{"compound": "MoRuScO₆", "space_group": "P4₂nm", "method": "DFT-r2SCAN", "magnetic moment [μB per atom]": 0.1}